Computed values

crystal	symmetry	case	method	remark	result
Hf2LiO6Sc	No. 25	-	MACE-MPA-0 (machine-learned potential)	-	E_form -3.27 eV per atom
RbAlO2	Pna21	-1% biaxial strain in the (001) plane	DFT-PBE	doubtful	hole conductivity effective mass (directional harmonic mean) 1.711 m_e
Ni3Pb2S2	R-3m	+3% biaxial strain in the (0001) plane	DFT-r2SCAN	-	average in-plane stress (tensile positive) 2.828 GPa
HfMn2O9Sr3	No. 99	biaxial ε∥ = -1.5%, (001) plane	DFT-r2SCAN	-	lattice parameter along the a axis 3.890 Å; unit cell dimension c 11.79 Å; crystal density 6.472 g/cm³; average nearest-neighbor distance ⟨dNN⟩ 2.056 Å; distance from strontium to the closest atom in its first coordination shell 2.608 Å; maximum first-shell bond length around strontium 3.067 Å